First-principles data

| Formula | Space group | Case | Theory | Theoretical band gap [eV] |
|---|---|---|---|---|
| Pb2ZrTiO6 | P4mm | - | GW (G0W0 from PBE) | 3.56 |
| CoNiSi₄ | No. 12 | uniaxial strain ε = -1.5% along [001] | revPBE | 0.00 |
| AlC₂InTi₆ | No. 123 | sheared by +6.75% between the [001] and [100] axes | DFT-PBEsol | 0.00 |
| HfNbO₈V₂ | No. 3 | (001)-layered antiferromagnetic order | DFT-PBE | 0.00 |
| alpha-FeO₄S | No. 63 | uniaxial strain ε = +1.2% along [100] | HSE03 | 3.49 |
| GaInSe₂ | No. 187 | - | LDA (VWN) | 0.27 |
| BaSrPt2O6 | P-6m2 | at 2.5 GPa | DFT-r2SCAN | 2.02 |
| NbSSe | No. 186 | - | optB88-vdW | 0.00 |